DFT results

- N2ScY in C2/m, C incorporated on the N sublattice (next to 3 Sc and 3 Y), C doping level: 16.7%: DFT (r2SCAN) lattice parameter a 17.49 Å, unit-cell edge length b 3.340 Å, c-axis lattice parameter 5.839 Å, mean dopant-site bond length (CN = 6) 2.407 Å, relative change in volume per atom 2.116 %
- Al2InS6Sc in R3, Ge incorporated on the Al sublattice (site 1 of 2), 1 in every 8 substituted: DFT (r2SCAN) lattice parameter a 6.319 Å, c-axis lattice parameter 16.99 Å, mean dopant-site bond length (CN = 6) 2.535 Å, relative change in volume per atom 0.925 %
- TaTiW2 in P2/m, Bi substituting for W, 6.25% Bi: DFT (PBEsol) lattice parameter a 2.787 Å, unit-cell edge length b 4.490 Å, c-axis lattice parameter 5.299 Å, mean dopant-site bond length (CN = 14) 3.019 Å, relative change in volume per atom 1.576 %
- Ag2Li in P2/m: DFT (PBEsol) lattice parameter a 4.847 Å, unit-cell edge length b 2.834 Å, c-axis lattice parameter 7.056 Å, theoretical density 7.784 g cm⁻³, average nearest-neighbor distance 2.757 Å, conventional-cell β 101.5 °
- La2Sb in I4/mmm, Sn incorporated on the Sb sublattice, 1 in every 10 substituted: DFT-LDA lattice parameter a 4.527 Å, c-axis lattice parameter 17.94 Å, mean dopant-site bond length (CN = 9) 3.312 Å, relative change in volume per atom 0.269 %
- AlGa3O6 in R3: DFT (PBEsol) lattice parameter a 4.948 Å, c-axis lattice parameter 13.34 Å
- Cu, Zn substitutional, 1 in every 27 substituted: DFT (PBE) (remark: doubtful: the k-mesh, or the interpolation on it, may be too coarse) lattice parameter a 3.649 Å, relative change in volume per atom 0.447 %
- GeSi2Sn in P-4m2: DFT (r2SCAN) lattice parameter a 4.080 Å, c-axis lattice parameter 5.806 Å